[r2SCAN ΔSCF on r2SCAN+rVV10 geometries] hydroxylated α-cristobalite SiO₂(101) (single silanols, 4.9 OH/nm²), C atom (in C4H13MoN2; bonded to 3 H and N; 1.8 Å above the adsorbate-free surface's top heavy atom; one of 2 alike) of the adsorbed product of the step O-Mo(NMe2)3* → O-MoH(NMe2)2* + MeN=CH2 (earlier: Mo(NMe2)4 binds at O-H and loses NMe2 as HNMe2), coverage 0.61 per nm² (remark: its lab check passed, but had no case like this; not fully relaxed in its magnetic state; the product may have lower forms): C 1s BE (vs. E_vac of the adsorbate-free surface, one-point calibration to experiment) = 290.80 eV